Q: What does r2SCAN with HSE06 band edges give for the Na interstitial in 4H-SiC (using elemental reference phases for the atomic chemical potentials) (remark: a lower state may be missing; not checked against measurements)?
A: The energy of defect formation with the Fermi level at the gap centre is 5.48 eV and the stable charge state q at midgap E$_{F}$ is 1 e.

Task: estimate the HSE06 result for a Sr-on-Zr substitution in ZrO$_{2}$ (space group Pca2$_{1}$, orthorhombic) (using elemental reference phases for the atomic chemical potentials) (remark: a hybrid suits this metal reservoir poorly; not checked against measurements).
Answer: energy of defect formation with the Fermi level at the gap centre 4.24 eV, stable charge state q at midgap E$_{F}$ -2 e, E$_{form}$ at the VBM (q = 0) 7.45 eV and E$_{form}$ at the VBM (q = -2) 9.76 eV

Task: estimate the HSE06 result for Ru on Si's site in zinc-blende GeSi (space group F-43m) (with the pure elements as reservoirs) (remark: a hybrid suits this metal reservoir poorly; not checked against measurements).
Answer: energy of defect formation with the Fermi level at the gap centre 1.27 eV, stable charge state q at midgap E$_{F}$ 0.00 e, E$_{form}$ at the VBM (q = 0) 1.27 eV and E$_{form}$ at the VBM (q = -1) 2.27 eV

Task: estimate the r2SCAN with HSE06 band edges result for a Cl-on-O substitution in ordered inverse spinel Zn$_{2}$SnO$_{4}$ (space group P4$_{1}$22, tetragonal) (site 8d, coordination Zn ×3, Sn ×1, d$_{avg}$ = 2.04 Å, μ$_{i}$ = μ$_{i}$(pure element)) (remark: not converged with the cell's size; not checked against measurements).
Answer: energy of defect formation with the Fermi level at the gap centre 0.96 eV and stable charge state q at midgap E$_{F}$ 1 e